Simulation summary

With HSE06 on r2SCAN geometries, we obtain for a Ga atom (bonded to 4 O; 3.18 Å from the defect) at interstitial H (charge +1; as a hydroxyl; nearest metals Zn at 2.6 Å, Ga at 2.7 Å, In at 2.7 Å, Zn at 2.7 Å and Zn at 2.8 Å) in amorphous InGaZnO4 (cooled at 270 K/ps) (remark: such values missed their lab check; a learned potential made the glass) a gallium-71 quadrupolar coupling C_Q of -7.0 MHz.